Relaxed structures from a DFT study of CHCNH2 adsorbed on Al/Cu-terminated η2-CuAl(001) (axes b < c < a)

They can include metastable forms and reference structures, such as a clean host or a free molecule. Learned potentials proposed many of the starting structures, and made any amorphous part.

A slab (Al60C2Cu55H3N), relaxed in rev-vdW-DF2 with the first 80 atoms held:
121
Lattice="11.861 0 0 -5.7262 10.3872 0 0 0 27.5" pbc="T T F"
Al 3.222 1.439 6
Cu 5.719 1.651 6.026
Al -0.295 3.516 6
Cu 2.202 3.728 6.026
Al 8.048 5.594 6
Cu -1.315 5.806 6.026
Al 4.531 7.671 6
Cu 7.028 7.883 6.026
Al 1.013 9.749 6
Cu 3.511 9.961 6.026
Al 8.217 1.863 6.053
Al 4.699 3.94 6.053
Al 1.182 6.018 6.053
Al -2.335 8.095 6.053
Al 6.008 10.173 6.053
Cu 1.074 1.818 7.314
Cu 9.417 3.895 7.314
Cu 5.9 5.973 7.314
Cu 2.382 8.05 7.314
Cu -1.135 10.128 7.314
Cu 10.333 1.429 7.399
Cu 6.815 3.507 7.399
Cu 3.298 5.584 7.399
Cu -0.219 7.662 7.399
Cu -3.737 9.739 7.399
Al 5.745 1.694 8.638
Al 2.228 3.772 8.638
Al -1.29 5.849 8.638
Al 7.054 7.926 8.638
Al 3.536 10.004 8.638
Al 2.954 0.985 8.86
Al -0.563 3.063 8.86
Al 7.78 5.14 8.86
Al 4.263 7.217 8.86
Al 0.745 9.295 8.86
Al 0.163 0.276 9.083
Al 8.507 2.353 9.083
Al 4.989 4.431 9.083
Al 1.472 6.508 9.083
Al -2.046 8.586 9.083
Cu 7.436 0.541 10.321
Cu 3.919 2.618 10.321
Cu 0.401 4.696 10.321
Cu -3.116 6.773 10.321
Cu 5.227 8.851 10.321
Cu 4.834 0.152 10.406
Cu 1.317 2.229 10.406
Cu -2.201 4.307 10.406
Cu 6.143 6.384 10.406
Cu 2.625 8.462 10.406
Al 9.552 0.107 11.668
Cu 0.189 0.319 11.694
Al 2.686 0.531 11.72
Al 6.035 2.185 11.668
Cu 8.532 2.397 11.694
Al -0.832 2.608 11.72
Al 2.517 4.262 11.668
Cu 5.015 4.474 11.694
Al 7.512 4.686 11.72
Al -1 6.34 11.668
Cu 1.497 6.551 11.694
Al 3.995 6.763 11.72
Al -4.518 8.417 11.668
Cu -2.02 8.629 11.694
Al 0.477 8.841 11.72
Cu 7.404 0.486 12.982
Cu 3.886 2.564 12.982
Cu 0.369 4.641 12.982
Cu -3.148 6.718 12.982
Cu 5.195 8.796 12.982
Cu 4.802 0.097 13.067
Cu 1.284 2.175 13.067
Cu -2.233 4.252 13.067
Cu 6.111 6.33 13.067
Cu 2.593 8.407 13.067
Al 0.214 0.362 14.305
Al 8.557 2.44 14.305
Al 5.04 4.517 14.305
Al 1.523 6.595 14.305
Al -1.995 8.672 14.305
Al 5.81 1.725 14.537
Al -1.245 5.926 14.527
Al 7.088 7.989 14.535
Al 3.579 10.076 14.527
Al 2.211 3.808 14.589
Al 2.959 0.989 14.691
Al -0.579 3.13 14.749
Al 7.813 5.191 14.747
Al 4.288 7.268 14.74
Al 0.797 9.334 14.763
Cu 4.143 2.984 15.958
Cu 6.718 3.383 16.014
Cu 3.236 5.438 16.023
Cu 10.267 1.286 16.07
Cu -0.314 7.542 16.08
Cu -3.825 9.585 16.071
Cu 7.69 0.987 16.203
Cu 0.662 5.146 16.197
Cu -2.875 7.198 16.181
Cu 5.492 9.275 16.191
Al 0.639 1.059 17.092
Cu 3.067 1.145 17.146
Al 8.924 3.06 17.098
Al 1.886 7.205 17.121
Al -1.614 9.346 17.136
Cu 4.338 7.325 17.242
Cu -0.446 3.232 17.255
Cu 7.83 5.251 17.255
Al -1.535 5.454 17.302
Al 6.765 7.433 17.266
Cu 0.832 9.478 17.277
Al 3.308 9.599 17.296
Al 5.574 1.449 17.476
Al 5.268 4.937 17.453
Al 2.069 3.587 17.578
C 4.625 3.623 18.867
C 3.309 3.359 19.111
N 5.6 2.598 19.26
H 6.541 2.975 19.436
H 3.07 2.549 19.829
H 5.291 2.041 20.07

A slab (Al60C2Cu55H3N), relaxed in rev-vdW-DF2 with the first 80 atoms held:
121
Lattice="11.861 0 0 -5.7262 10.3872 0 0 0 27.5" pbc="T T F"
Al 3.222 1.439 6
Cu 5.719 1.651 6.026
Al -0.295 3.516 6
Cu 2.202 3.728 6.026
Al 8.048 5.594 6
Cu -1.315 5.806 6.026
Al 4.531 7.671 6
Cu 7.028 7.883 6.026
Al 1.013 9.749 6
Cu 3.511 9.961 6.026
Al 8.217 1.863 6.053
Al 4.699 3.94 6.053
Al 1.182 6.018 6.053
Al -2.335 8.095 6.053
Al 6.008 10.173 6.053
Cu 1.074 1.818 7.314
Cu 9.417 3.895 7.314
Cu 5.9 5.973 7.314
Cu 2.382 8.05 7.314
Cu -1.135 10.128 7.314
Cu 10.333 1.429 7.399
Cu 6.815 3.507 7.399
Cu 3.298 5.584 7.399
Cu -0.219 7.662 7.399
Cu -3.737 9.739 7.399
Al 5.745 1.694 8.638
Al 2.228 3.772 8.638
Al -1.29 5.849 8.638
Al 7.054 7.926 8.638
Al 3.536 10.004 8.638
Al 2.954 0.985 8.86
Al -0.563 3.063 8.86
Al 7.78 5.14 8.86
Al 4.263 7.217 8.86
Al 0.745 9.295 8.86
Al 0.163 0.276 9.083
Al 8.507 2.353 9.083
Al 4.989 4.431 9.083
Al 1.472 6.508 9.083
Al -2.046 8.586 9.083
Cu 7.436 0.541 10.321
Cu 3.919 2.618 10.321
Cu 0.401 4.696 10.321
Cu -3.116 6.773 10.321
Cu 5.227 8.851 10.321
Cu 4.834 0.152 10.406
Cu 1.317 2.229 10.406
Cu -2.201 4.307 10.406
Cu 6.143 6.384 10.406
Cu 2.625 8.462 10.406
Al 9.552 0.107 11.668
Cu 0.189 0.319 11.694
Al 2.686 0.531 11.72
Al 6.035 2.185 11.668
Cu 8.532 2.397 11.694
Al -0.832 2.608 11.72
Al 2.517 4.262 11.668
Cu 5.015 4.474 11.694
Al 7.512 4.686 11.72
Al -1 6.34 11.668
Cu 1.497 6.551 11.694
Al 3.995 6.763 11.72
Al -4.518 8.417 11.668
Cu -2.02 8.629 11.694
Al 0.477 8.841 11.72
Cu 7.404 0.486 12.982
Cu 3.886 2.564 12.982
Cu 0.369 4.641 12.982
Cu -3.148 6.718 12.982
Cu 5.195 8.796 12.982
Cu 4.802 0.097 13.067
Cu 1.284 2.175 13.067
Cu -2.233 4.252 13.067
Cu 6.111 6.33 13.067
Cu 2.593 8.407 13.067
Al 0.214 0.362 14.305
Al 8.557 2.44 14.305
Al 5.04 4.517 14.305
Al 1.523 6.595 14.305
Al -1.995 8.672 14.305
Al 5.788 1.766 14.527
Al 2.265 3.832 14.535
Al -1.243 5.925 14.527
Al 3.532 10.076 14.537
Al 7.094 7.929 14.589
Al 2.986 1.032 14.74
Al -0.534 3.116 14.747
Al 7.847 5.159 14.749
Al 4.264 7.224 14.69
Al 0.755 9.359 14.763
Cu 10.272 1.284 16.014
Cu 5.44 9.223 15.958
Cu -3.834 9.613 16.023
Cu 6.722 3.379 16.07
Cu 3.206 5.432 16.071
Cu -0.278 7.521 16.08
Cu 7.704 0.978 16.203
Cu 4.163 3.055 16.192
Cu 0.657 5.112 16.181
Cu -2.848 7.219 16.197
Al 8.925 3.059 17.098
Al 5.445 5.225 17.093
Al 1.929 7.253 17.136
Cu 4.349 7.393 17.146
Al -1.636 9.284 17.121
Cu 3.012 1.102 17.242
Al 5.501 1.299 17.296
Cu -0.489 3.159 17.256
Al 1.935 3.28 17.266
Cu 7.872 5.324 17.255
Al -1.517 5.443 17.302
Cu 0.864 9.459 17.277
Al 0.471 0.764 17.453
Al 3.404 9.735 17.475
Al 6.969 7.699 17.577
C 5.767 9.952 18.868
C 6.174 8.673 19.112
N 4.398 10.308 19.26
H 9.998 0.927 19.439
H 5.582 8.072 19.83
H 4.059 9.765 20.067

A slab (Al60C2Cu55H3N), relaxed in rev-vdW-DF2 with the first 80 atoms held:
121
Lattice="11.861 0 0 -5.7262 10.3872 0 0 0 27.5" pbc="T T F"
Al 3.222 1.439 6
Cu 5.719 1.651 6.026
Al -0.295 3.516 6
Cu 2.202 3.728 6.026
Al 8.048 5.594 6
Cu -1.315 5.806 6.026
Al 4.531 7.671 6
Cu 7.028 7.883 6.026
Al 1.013 9.749 6
Cu 3.511 9.961 6.026
Al 8.217 1.863 6.053
Al 4.699 3.94 6.053
Al 1.182 6.018 6.053
Al -2.335 8.095 6.053
Al 6.008 10.173 6.053
Cu 1.074 1.818 7.314
Cu 9.417 3.895 7.314
Cu 5.9 5.973 7.314
Cu 2.382 8.05 7.314
Cu -1.135 10.128 7.314
Cu 10.333 1.429 7.399
Cu 6.815 3.507 7.399
Cu 3.298 5.584 7.399
Cu -0.219 7.662 7.399
Cu -3.737 9.739 7.399
Al 5.745 1.694 8.638
Al 2.228 3.772 8.638
Al -1.29 5.849 8.638
Al 7.054 7.926 8.638
Al 3.536 10.004 8.638
Al 2.954 0.985 8.86
Al -0.563 3.063 8.86
Al 7.78 5.14 8.86
Al 4.263 7.217 8.86
Al 0.745 9.295 8.86
Al 0.163 0.276 9.083
Al 8.507 2.353 9.083
Al 4.989 4.431 9.083
Al 1.472 6.508 9.083
Al -2.046 8.586 9.083
Cu 7.436 0.541 10.321
Cu 3.919 2.618 10.321
Cu 0.401 4.696 10.321
Cu -3.116 6.773 10.321
Cu 5.227 8.851 10.321
Cu 4.834 0.152 10.406
Cu 1.317 2.229 10.406
Cu -2.201 4.307 10.406
Cu 6.143 6.384 10.406
Cu 2.625 8.462 10.406
Al 9.552 0.107 11.668
Cu 0.189 0.319 11.694
Al 2.686 0.531 11.72
Al 6.035 2.185 11.668
Cu 8.532 2.397 11.694
Al -0.832 2.608 11.72
Al 2.517 4.262 11.668
Cu 5.015 4.474 11.694
Al 7.512 4.686 11.72
Al -1 6.34 11.668
Cu 1.497 6.551 11.694
Al 3.995 6.763 11.72
Al -4.518 8.417 11.668
Cu -2.02 8.629 11.694
Al 0.477 8.841 11.72
Cu 7.404 0.486 12.982
Cu 3.886 2.564 12.982
Cu 0.369 4.641 12.982
Cu -3.148 6.718 12.982
Cu 5.195 8.796 12.982
Cu 4.802 0.097 13.067
Cu 1.284 2.175 13.067
Cu -2.233 4.252 13.067
Cu 6.111 6.33 13.067
Cu 2.593 8.407 13.067
Al 0.214 0.362 14.305
Al 8.557 2.44 14.305
Al 5.04 4.517 14.305
Al 1.523 6.595 14.305
Al -1.995 8.672 14.305
Al -1.23 5.924 14.532
Al 7.09 7.982 14.525
Al 3.573 10.088 14.537
Al 2.942 0.959 14.637
Al 5.835 1.694 14.555
Al 2.171 3.813 14.598
Al 7.812 5.186 14.75
Al 4.298 7.285 14.729
Al -0.565 3.147 14.793
Al 0.812 9.316 14.769
Cu 4.132 2.939 15.822
Cu 3.236 5.475 15.948
Cu 6.694 3.392 16.042
Cu -3.837 9.572 16.049
Cu 10.269 1.297 16.095
Cu -0.306 7.53 16.092
Cu -2.871 7.189 16.188
Cu 5.476 9.274 16.177
Cu 7.675 1.029 16.272
Cu 0.759 5.13 16.342
Al 0.621 1.009 17.131
Cu 3.009 1.143 17.076
Al 8.939 3.076 17.122
Al 1.894 7.237 17.128
Al -1.624 9.358 17.112
Cu 4.336 7.329 17.237
Cu -0.356 3.222 17.312
Cu 7.812 5.251 17.265
Al -1.516 5.441 17.293
Al 6.759 7.436 17.259
Cu 0.798 9.525 17.283
Al 3.295 9.611 17.305
Al 5.178 4.897 17.431
Al 5.452 1.528 17.503
Al 2.471 3.544 17.619
C 4.095 3.839 18.927
C 5.001 2.757 19.117
H 3.922 4.46 19.83
N 5.614 2.571 20.295
H 6.32 1.849 20.414
H 5.438 3.18 21.096

A slab (Al60C2Cu55H3N), relaxed in rev-vdW-DF2 with the first 80 atoms held:
121
Lattice="11.861 0 0 -5.7262 10.3872 0 0 0 27.5" pbc="T T F"
Al 3.222 1.439 6
Cu 5.719 1.651 6.026
Al -0.295 3.516 6
Cu 2.202 3.728 6.026
Al 8.048 5.594 6
Cu -1.315 5.806 6.026
Al 4.531 7.671 6
Cu 7.028 7.883 6.026
Al 1.013 9.749 6
Cu 3.511 9.961 6.026
Al 8.217 1.863 6.053
Al 4.699 3.94 6.053
Al 1.182 6.018 6.053
Al -2.335 8.095 6.053
Al 6.008 10.173 6.053
Cu 1.074 1.818 7.314
Cu 9.417 3.895 7.314
Cu 5.9 5.973 7.314
Cu 2.382 8.05 7.314
Cu -1.135 10.128 7.314
Cu 10.333 1.429 7.399
Cu 6.815 3.507 7.399
Cu 3.298 5.584 7.399
Cu -0.219 7.662 7.399
Cu -3.737 9.739 7.399
Al 5.745 1.694 8.638
Al 2.228 3.772 8.638
Al -1.29 5.849 8.638
Al 7.054 7.926 8.638
Al 3.536 10.004 8.638
Al 2.954 0.985 8.86
Al -0.563 3.063 8.86
Al 7.78 5.14 8.86
Al 4.263 7.217 8.86
Al 0.745 9.295 8.86
Al 0.163 0.276 9.083
Al 8.507 2.353 9.083
Al 4.989 4.431 9.083
Al 1.472 6.508 9.083
Al -2.046 8.586 9.083
Cu 7.436 0.541 10.321
Cu 3.919 2.618 10.321
Cu 0.401 4.696 10.321
Cu -3.116 6.773 10.321
Cu 5.227 8.851 10.321
Cu 4.834 0.152 10.406
Cu 1.317 2.229 10.406
Cu -2.201 4.307 10.406
Cu 6.143 6.384 10.406
Cu 2.625 8.462 10.406
Al 9.552 0.107 11.668
Cu 0.189 0.319 11.694
Al 2.686 0.531 11.72
Al 6.035 2.185 11.668
Cu 8.532 2.397 11.694
Al -0.832 2.608 11.72
Al 2.517 4.262 11.668
Cu 5.015 4.474 11.694
Al 7.512 4.686 11.72
Al -1 6.34 11.668
Cu 1.497 6.551 11.694
Al 3.995 6.763 11.72
Al -4.518 8.417 11.668
Cu -2.02 8.629 11.694
Al 0.477 8.841 11.72
Cu 7.404 0.486 12.982
Cu 3.886 2.564 12.982
Cu 0.369 4.641 12.982
Cu -3.148 6.718 12.982
Cu 5.195 8.796 12.982
Cu 4.802 0.097 13.067
Cu 1.284 2.175 13.067
Cu -2.233 4.252 13.067
Cu 6.111 6.33 13.067
Cu 2.593 8.407 13.067
Al 0.214 0.362 14.305
Al 8.557 2.44 14.305
Al 5.04 4.517 14.305
Al 1.523 6.595 14.305
Al -1.995 8.672 14.305
Al 5.782 1.75 14.525
Al 2.264 3.856 14.537
Al 3.596 10.079 14.532
Al 7.768 5.114 14.637
Al -1.199 5.848 14.555
Al 6.998 7.968 14.598
Al 2.989 1.053 14.729
Al -0.497 3.084 14.769
Al 4.261 7.301 14.793
Al 0.777 9.341 14.75
Cu -2.903 7.094 15.822
Cu -3.799 9.63 15.948
Cu 6.715 3.339 16.049
Cu -0.342 7.547 16.043
Cu 10.246 1.297 16.092
Cu 3.234 5.452 16.095
Cu 7.68 0.957 16.189
Cu 4.167 3.041 16.177
Cu 0.64 5.183 16.272
Cu 5.585 9.285 16.341
Al 0.585 1.005 17.128
Al 8.928 3.126 17.112
Al 5.446 5.163 17.131
Cu 7.834 5.297 17.076
Al 1.904 7.23 17.122
Cu 3.027 1.096 17.237
Al 5.45 1.203 17.258
Cu -0.511 3.293 17.283
Al 1.986 3.379 17.305
Cu 4.47 7.377 17.312
Cu 0.777 9.406 17.265
Al 3.309 9.595 17.293
Al -1.859 9.05 17.434
Al -1.584 5.682 17.503
Al 7.294 7.698 17.617
C -2.944 7.992 18.927
C -2.042 6.906 19.119
H -3.121 8.611 19.831
N -1.442 6.711 20.302
H -0.744 5.982 20.424
H -1.624 7.314 21.105

A slab (Al60C2Cu55H3N), relaxed in rev-vdW-DF2 with the first 80 atoms held:
121
Lattice="11.861 0 0 -5.7262 10.3872 0 0 0 27.5" pbc="T T F"
Al 3.222 1.439 6
Cu 5.719 1.651 6.026
Al -0.295 3.516 6
Cu 2.202 3.728 6.026
Al 8.048 5.594 6
Cu -1.315 5.806 6.026
Al 4.531 7.671 6
Cu 7.028 7.883 6.026
Al 1.013 9.749 6
Cu 3.511 9.961 6.026
Al 8.217 1.863 6.053
Al 4.699 3.94 6.053
Al 1.182 6.018 6.053
Al -2.335 8.095 6.053
Al 6.008 10.173 6.053
Cu 1.074 1.818 7.314
Cu 9.417 3.895 7.314
Cu 5.9 5.973 7.314
Cu 2.382 8.05 7.314
Cu -1.135 10.128 7.314
Cu 10.333 1.429 7.399
Cu 6.815 3.507 7.399
Cu 3.298 5.584 7.399
Cu -0.219 7.662 7.399
Cu -3.737 9.739 7.399
Al 5.745 1.694 8.638
Al 2.228 3.772 8.638
Al -1.29 5.849 8.638
Al 7.054 7.926 8.638
Al 3.536 10.004 8.638
Al 2.954 0.985 8.86
Al -0.563 3.063 8.86
Al 7.78 5.14 8.86
Al 4.263 7.217 8.86
Al 0.745 9.295 8.86
Al 0.163 0.276 9.083
Al 8.507 2.353 9.083
Al 4.989 4.431 9.083
Al 1.472 6.508 9.083
Al -2.046 8.586 9.083
Cu 7.436 0.541 10.321
Cu 3.919 2.618 10.321
Cu 0.401 4.696 10.321
Cu -3.116 6.773 10.321
Cu 5.227 8.851 10.321
Cu 4.834 0.152 10.406
Cu 1.317 2.229 10.406
Cu -2.201 4.307 10.406
Cu 6.143 6.384 10.406
Cu 2.625 8.462 10.406
Al 9.552 0.107 11.668
Cu 0.189 0.319 11.694
Al 2.686 0.531 11.72
Al 6.035 2.185 11.668
Cu 8.532 2.397 11.694
Al -0.832 2.608 11.72
Al 2.517 4.262 11.668
Cu 5.015 4.474 11.694
Al 7.512 4.686 11.72
Al -1 6.34 11.668
Cu 1.497 6.551 11.694
Al 3.995 6.763 11.72
Al -4.518 8.417 11.668
Cu -2.02 8.629 11.694
Al 0.477 8.841 11.72
Cu 7.404 0.486 12.982
Cu 3.886 2.564 12.982
Cu 0.369 4.641 12.982
Cu -3.148 6.718 12.982
Cu 5.195 8.796 12.982
Cu 4.802 0.097 13.067
Cu 1.284 2.175 13.067
Cu -2.233 4.252 13.067
Cu 6.111 6.33 13.067
Cu 2.593 8.407 13.067
Al 0.214 0.362 14.305
Al 8.557 2.44 14.305
Al 5.04 4.517 14.305
Al 1.523 6.595 14.305
Al -1.995 8.672 14.305
Al 5.803 1.761 14.516
Al -1.259 5.929 14.519
Al 7.085 7.991 14.54
Al 3.58 10.077 14.523
Al 2.241 3.799 14.568
Al 3.008 0.996 14.738
Al -0.58 3.115 14.733
Al 4.285 7.28 14.711
Al 7.799 5.178 14.761
Al 0.771 9.329 14.753
Cu 3.23 5.476 15.929
Cu 10.259 1.284 16.074
Cu 4.15 3.022 16.062
Cu 6.705 3.368 16.099
Cu 0.645 5.097 16.079
Cu -0.288 7.495 16.096
Cu -3.825 9.607 16.074
Cu 7.692 0.948 16.169
Cu -2.886 7.193 16.179
Cu 5.49 9.295 16.188
Al 0.617 1.043 17.133
Al 8.925 3.053 17.116
Al -1.636 9.287 17.113
Cu 3.047 1.17 17.249
Cu -0.456 3.228 17.237
Cu 4.339 7.325 17.166
Al 3.243 9.486 17.227
Al 5.506 1.295 17.272
Cu 7.835 5.26 17.278
Al -1.51 5.458 17.289
Al 6.761 7.459 17.283
Cu 0.822 9.394 17.262
Al 5.271 4.977 17.41
Al 2.07 3.541 17.506
Al 1.731 6.98 17.542
C 2.935 4.775 18.871
C 2.496 6.039 19.124
N 4.314 4.436 19.238
H 4.453 3.433 19.427
H 3.08 6.653 19.839
H 4.666 4.994 20.03
